Task: estimate the transition-state theory on r2SCAN+rVV10 result for the reaction [C4H9O3P]H* + Hf(MeCp)2Me(OMe) → [C4H9O3P]Hf(MeCp)2(OMe)* + CH4 (Hf(MeCp)2Me(OMe) = methoxo(methyl)bis(methylcyclopentadienyl)hafnium) at a full inhibitor layer of butylphosphonic acid (bound by BuPO3H2 + OH* → PC4H10O3* + H2O; 3.4 per nm²) on amorphous SiO2 with 4.1 OH per nm² (1.45 nm² cell, gas at 10 Pa) (remark: not checked against measurements; a spectator ligand has slipped on or left its metal; from a constrained structure, not a true saddle; one patch of a glass that a learned potential made; the separated products may be too high; the slab has a lower form; the top may be a constrained point on the way into the layer; with estimated vibrations).
Answer: log10 of the net rate per site in s⁻¹, ignoring competing reactions (150 °C) -10.4, log10 of the net rate per site in s⁻¹, ignoring competing reactions (250 °C) -8.9 and log10 of the net rate per site in s⁻¹, ignoring competing reactions (350 °C) -8.0

Task: estimate the transition-state theory on optB88-vdW//r2SCAN+rVV10 result for the reaction RuEt(CO)2* + H2 → RuH(CO)2* + C2H6 on TiN(111), with a full layer of O in the places of the next N, and H on one O in three, carrying the product of O-H* + RuCpEt(CO)2 → O-RuEt(CO)2* + CpH (0.93 nm² supercell, gas pressure 10 Pa) (remark: not checked against measurements; a higher saddle may lie on the way; the precursor's own reaction is doubtful).
Answer: log10 of the net rate per site in s⁻¹, ignoring competing reactions (150 °C) -12.5, log10 of the net rate per site in s⁻¹, ignoring competing reactions (250 °C) -9.6, log10 of the net rate per site in s⁻¹, ignoring competing reactions (350 °C) -7.6 and log10 of the net rate per site in s⁻¹, ignoring competing reactions (450 °C) -6.2

Task: estimate the transition-state theory on r2SCAN+rVV10 result for the reaction O-H* + Si2H6 → O-SiH2(SiH3)* + H2 on amorphous HfO2 with 6.7 OH per nm² (1.19 nm² cell, gas at 10 Pa) (remark: this method missed its lab check on sticking probabilities; one patch of a glass that a learned potential made).
Answer: log10 of the net rate per site in s⁻¹, ignoring competing reactions (150 °C) -2.0, log10 of the net rate per site in s⁻¹, ignoring competing reactions (250 °C) -1.7, log10 of the net rate per site in s⁻¹, ignoring competing reactions (350 °C) -1.4 and log10 of the net rate per site in s⁻¹, ignoring competing reactions (450 °C) -1.2

Task: estimate the transition-state theory on rev-vdW-DF2//r2SCAN+rVV10 result for the reaction Ta(NtBu)(NMe2)3 → Ta(NtBu)(NMe2)2* + NMe2* (Ta(NtBu)(NMe2)3 = (tert-butylimido)tris(dimethylamido)tantalum) on bare Cu(111) slab (1.48 nm² supercell, gas pressure 10 Pa) (remark: this method missed its lab check on sticking probabilities; the product can fall back, so it assumes a further step that takes 1 s).
Answer: log10 of the net rate per site in s⁻¹, ignoring competing reactions (150 °C) -0.7, log10 of the net rate per site in s⁻¹, ignoring competing reactions (250 °C) -3.6, log10 of the net rate per site in s⁻¹, ignoring competing reactions (350 °C) -5.6 and log10 of the net rate per site in s⁻¹, ignoring competing reactions (450 °C) -7.0

Task: estimate the transition-state theory on optB88-vdW//r2SCAN+rVV10 result for the reaction HfI4 → HfI4* (between the inhibitors) at a full inhibitor layer of bis(dimethylamino)dimethylsilane (bound by SiMe2(NMe2)2 → SiC4H12N* + C2H6N*; 1.3 per nm²) on bare W(110) slab (1.48 nm² supercell, gas pressure 10 Pa) (remark: not checked against measurements; from a constrained structure, not a true saddle; the inhibitors move aside, over an unknown barrier; the top may be a constrained point on the way into the layer; with estimated vibrations).
Answer: log10 of the net rate per site in s⁻¹, ignoring competing reactions (250 °C) -10.1 and log10 of the net rate per site in s⁻¹, ignoring competing reactions (350 °C) -8.7

Task: estimate the transition-state theory on optB88-vdW//r2SCAN+rVV10 result for the reaction O-[C3H9Si]* + Hf(NMe2)4 → O-Hf(NMe2)3* + [C3H9Si]NMe2 (Hf(NMe2)4 = tetrakis(dimethylamido)hafnium) at a full inhibitor layer of (dimethylamino)trimethylsilane (bound by SiMe3(NMe2) → SiC3H9* + C2H6N*; 1.1 per nm²) on ruthenium (0001) surface with an ordered (2×2) oxygen adlayer in hcp hollows at 1/4 monolayer coverage (1.76 nm² supercell, gas pressure 10 Pa) (remark: not checked against measurements; a higher saddle may lie on the way; an unconfirmed saddle; the separated products may be too high; with estimated vibrations).
Answer: log10 of the net rate per site in s⁻¹, ignoring competing reactions (150 °C) -3.7, log10 of the net rate per site in s⁻¹, ignoring competing reactions (250 °C) -4.1 and log10 of the net rate per site in s⁻¹, ignoring competing reactions (350 °C) -4.3